Computed values

1. Ru (0001), bare, reaction Hf(OtBu)4 → Hf(OtBu)3* + OtBu* (Hf(OtBu)4 = tetrakis(tert-butoxo)hafnium) at a full inhibitor layer of (dimethylamino)trimethylsilane (bound by SiMe3(NMe2) → SiC5H14N* + ½ H2; 1.9 per nm²), less one molecule per cell,, 1.57 nm² cell, gas at 10 Pa: transition-state theory on rev-vdW-DF2//r²SCAN+rVV10 (remark: not checked against measurements; an unconfirmed saddle; with estimated vibrations) log10(k/s⁻¹) from the adsorbed state at 250 °C -3.0
2. a-Si$_{3}$N$_{4}$ slab terminated by NH$_{2}$ (4.3 nm⁻²) and NH (4.3 nm⁻²), reaction N-H* + MoO2Cl2 → N-MoO2Cl* + HCl at a full inhibitor layer of 1,2-ethanedithiol (bound by ethanedithiol + NH2* → C2H5S2* + NH3; 3.4 per nm²), 1.16 nm² cell, gas at 10 Pa: transition-state theory on HSE06-D3(BJ)//r²SCAN+rVV10 (remark: not checked against measurements; its edge-sharing tetrahedra may be unusually reactive; one patch of a glass that a learned potential made; the reference layer relaxed to a lower form; the slab has a lower form; with estimated vibrations) log10(k/s⁻¹) from the adsorbed state at 400 °C 3.5
3. hydroxylated m-ZrO$_{2}$(-111) with 4.5 × 10¹⁴ bridging OH/cm², reaction O-[C6H11]* + Ru(EtCp)2 → O-Ru(EtCp)* + [C6H11]EtCp* (Ru(EtCp)2 = bis(ethylcyclopentadienyl)ruthenium) at a full inhibitor layer of 3-hexyne (bound by hexyne + H* → C6H11*; 3.0 per nm²), 1.33 nm² cell, gas at 10 Pa: transition-state theory on HSE06-D3(BJ)//r²SCAN+rVV10 (remark: not checked against measurements; from a constrained structure, not a true saddle; with estimated vibrations) log10(k/s⁻¹) from the adsorbed state at 250 °C -69.2
4. a-SiO$_{2}$ slab with 4.1 surface OH per nm², reaction O-H* + SiH(NMe2)3 → O-Si(NMe2)3* + H2 (SiH(NMe2)3 = tris(dimethylamino)silane), 1.45 nm² cell, gas at 10 Pa: transition-state theory on HSE06-D3(BJ)//r²SCAN+rVV10 (remark: r2SCAN+rVV10 missed its lab check on sticking probabilities; one patch of a glass that a learned potential made; the slab has a lower form; with estimated vibrations) log10(k/s⁻¹) from the adsorbed state at 250 °C -4.4
5. Mo (110), bare, reaction [C5H7O2]* + MoOF4 → F* + [C5H7O2]MoOF3* at a full inhibitor layer of acetylacetone (enol) (bound by Hacac → C5H7O2* + ½ H2; 3.3 per nm²), 1.54 nm² cell, gas at 10 Pa: transition-state theory on rev-vdW-DF2//r²SCAN+rVV10 (remark: not checked against measurements; each molecule is taken to wait as the bound ion; from a constrained structure, not a true saddle; the adsorbed precursor is ionized, so this holds only at about one per cell; with estimated vibrations) log10(k/s⁻¹) from the adsorbed state at 400 °C 2.3
6. a-Al$_{2}$O$_{3}$ slab with 7.2 surface OH per nm², reaction O-[C3H9Si]* + MoO2Cl2 → O-MoOCl2(O[C3H9Si])* at a full inhibitor layer of (dimethylamino)trimethylsilane (bound by SiMe3(NMe2) + H* → SiC3H9* + C2H7N; 2.7 per nm²), 1.11 nm² cell, gas at 10 Pa: transition-state theory on HSE06-D3(BJ)//r²SCAN+rVV10 (remark: not checked against measurements; one patch of a glass that a learned potential made; the slab has a lower form; with estimated vibrations) log10(k/s⁻¹) from the adsorbed state at 400 °C 2.1
7. W (110), bare, reaction [S]* + Hf(MeCp)2Me(OMe) → Me* + [S]Hf(MeCp)2(OMe)* (Hf(MeCp)2Me(OMe) = methoxo(methyl)bis(methylcyclopentadienyl)hafnium) at a full inhibitor layer of butanethiol (bound by BuSH → C4H9* + S* + ½ H2; 2.7 per nm²), 1.48 nm² cell, gas at 10 Pa: transition-state theory on optB88-vdW//r²SCAN+rVV10 (remark: not checked against measurements; from a constrained structure, not a true saddle; with estimated vibrations) log10(k/s⁻¹) from the adsorbed state at 250 °C 0.4
8. a-HfO$_{2}$ slab with 6.7 surface OH per nm², reaction O-[C4H12NSi]* + Hf(OtBu)4 → O-Hf(OtBu)3* + [C4H12NSi]OtBu (Hf(OtBu)4 = tetrakis(tert-butoxo)hafnium) at a full inhibitor layer of bis(dimethylamino)dimethylsilane (bound by SiMe2(NMe2)2 + H* → SiC4H12N* + C2H7N; 1.7 per nm²), 1.19 nm² cell, gas at 10 Pa: transition-state theory on ωB97M-V//r²SCAN+rVV10 (remark: not checked against measurements; crowded by its periodic images; from a constrained structure, not a true saddle; one patch of a glass that a learned potential made; with estimated vibrations) log10(k/s⁻¹) from the adsorbed state at 250 °C -8.8
9. clean TiN(100) surface, reaction Si(nPr)(OMe)3 → C6H15O3Si* + H* (by C-H scission, with the H going to the surface's N; Si(nPr)(OMe)3 = trimethoxy(propyl)silane), 1.16 nm² cell, gas at 10 Pa: transition-state theory on rev-vdW-DF2//r²SCAN+rVV10 (remark: this method missed its lab check on sticking probabilities; crowded by its periodic images; with estimated vibrations) log10(k/s⁻¹) from the adsorbed state at 250 °C 0.7
10. Cu (111), bare, reaction [C4H9O3P]H* + Ru(EtCp)2 → [C4H9O3P]Ru(EtCp)* + EtCpH (Ru(EtCp)2 = bis(ethylcyclopentadienyl)ruthenium) at a full inhibitor layer of butylphosphonic acid (bound by BuPO3H2 → PC4H10O3* + ½ H2; 5.4 per nm²), 1.48 nm² cell, gas at 10 Pa: transition-state theory on rev-vdW-DF2//r²SCAN+rVV10 (remark: not checked against measurements; from a constrained structure, not a true saddle; with estimated vibrations) log10(k/s⁻¹) from the adsorbed state at 250 °C -50.1
11. Si(100)-(2×1):H with one H per dimer atom, reaction MoCl5 → MoCl4* + Cl* (opening one of the surface's Si-Si bonds), 1.18 nm² cell, gas at 10 Pa: transition-state theory on rev-vdW-DF2//r²SCAN+rVV10 (remark: this method missed its lab check on sticking probabilities; a lower path may exist; with estimated vibrations) log10(k/s⁻¹) from the adsorbed state at 250 °C 0.3